crystal & space group & case & functional & electron affinity [eV] \\
\hline
rhombohedral MgCd3S2Se2 & No. 160 & (11-20) facet, film thickness 10.5 Å & AM05 & 3.85 \\